HfVAu4 (P4/mmm), (110) surface, 4.9 Å film | DFT-PBEsol | work function 4.65 eV
lithium scandium palladium germanide (LiScPdGe) (#216), (110) surface plane, slab thickness = 4.4 Å | DFT-r2SCAN (remark: doubtful) | work function 3.10 eV
Ti-Mo compound Ti$_{4}$Mo (#11), (100) surface plane, slab thickness = 8.9 Å | DFT-HSE06 | work function 3.83 eV
MgScNi (P-62m), (10-10) surface, 18.2 Å film | r²SCAN+rVV10 | work function 3.37 eV
Ti-Ta-Mo-Rh compound TiTaMoRh (#216), (110) surface plane, slab thickness = 11.1 Å | r²SCAN+SOC | work function 4.58 eV
TaSe$_{2}$ (tantalum(IV) selenide), chlorine dopant on a selenium site in a sheet, 1-in-24 replacement | DFT-HSE06 (remark: doubtful) | work function 5.48 eV
Fe-Rh-Co compound Fe$_{3}$RhCo$_{2}$ (#123), (110) surface plane, slab thickness = 4.0 Å | DFT-PBEsol | work function 4.93 eV
strontium yttrium selenide (SrY$_{4}$Se$_{5}$) (#12), (100) surface plane, slab thickness = 11.8 Å | BEEF-vdW | work function 3.57 eV
V-Mo-Rh compound V$_{3}$Mo$_{2}$Rh (#123), (101) surface plane, slab thickness = 11.5 Å | DFT-HSE06 | work function 3.59 eV
ZrPo (#194), (10-10) surface plane, slab thickness = 6.5 Å | r²SCAN+SOC | work function 3.58 eV
Sr3InAlSi2 (Imm2), (100) surface, 8.5 Å film | HSE12 | work function 3.25 eV
TaPtSe5 (Cmcm), sheet, 2 layers | MS-B86bl (remark: doubtful) | work function 5.27 eV